compound & space group & system & theory & result \\
\hline
LaH2I & #166 & +4.5% shear strain between [11-20] and [1-100] & PET-MAD-S 1.6+D3(BJ) (machine-learned potential) & strain energy 4.685 meV per atom; shear stress 1.611 GPa \\
AuSiAs & #160 & -3% uniaxial strain along [11-20] & optB88-vdW & strain energy 6.496 meV per atom; uniaxial stress (tension positive) -3.055 GPa \\
ZrO2 & #137 & +2% biaxial strain in the (100) plane, other dimensions held & PET-MAD-S 1.6 (machine-learned potential) & strain energy 10.46 meV per atom; ⟨σ∥⟩ (tension positive) 6.938 GPa \\
K2HfH6 & #189 & +1% biaxial strain in the (0001) plane & PBEsol & strain energy 0.685 meV per atom; ⟨σ∥⟩ (tension positive) 0.880 GPa \\
ordered In0.5Al0.5P & #115 & +1% biaxial strain in the (001) plane & r2SCAN & strain energy 1.608 meV per atom; ⟨σ∥⟩ (tension positive) 1.124 GPa \\
RbNa2SbO4 & #121 & +1% biaxial strain in the (001) plane & r2SCAN & strain energy 0.947 meV per atom; ⟨σ∥⟩ (tension positive) 0.890 GPa \\
AuBiS2 & #166 & +0.75% biaxial strain in the (0001) plane & PBEsol & strain energy 0.435 meV per atom; ⟨σ∥⟩ (tension positive) 0.328 GPa \\
MgCaO2 & #166 & -2.4% biaxial strain in the (0001) plane, other dimensions held & PBEsol & strain energy 13.90 meV per atom; ⟨σ∥⟩ (tension positive) -8.552 GPa \\